{"formula": "(110)-oriented Mg3Pb4Se7 surface", "sg": "No. 12", "case": "8.0 Å slab", "xc": "vdW-DF2", "remark": "doubtful: it includes the strain energy of another functional's geometry", "surface energy [J/m2]": 0.29}
{"formula": "TiNbFe4", "sg": "No. 216", "case": "cobalt substituting for iron (CoFe), on 1 of 16 sublattice sites", "xc": "mBEEF", "remark": "doubtful", "density of states within about 0.4 eV of the Fermi level [states/eV per atom]": 0.899, "spin polarisation near the Fermi level [%]": -23.11, "net spin moment of the cell [μB]": 24.31, "largest spin moment on one atom [μB]": 2.322}